Computed values

1. KNaPt4Se3S3 (No. 8): DFT-PBE unit-cell parameter a 12.71 Å, b-axis lattice constant 7.323 Å, unit-cell parameter c 7.594 Å, calculated density 6.723 g cm⁻³, mean nearest-neighbour (NN) spacing 2.516 Å, lattice parameter β (conventional cell) 124.8 °
2. LiBiPb2O6 (No. 146): DFT-PBEsol unit-cell parameter a 5.761 Å, unit-cell parameter c 14.58 Å, calculated density 8.636 g cm⁻³, mean nearest-neighbour (NN) spacing 2.174 Å, shortest bond length from O to its first coordination sphere 2.141 Å, maximum distance from O to its first-shell neighbors 2.390 Å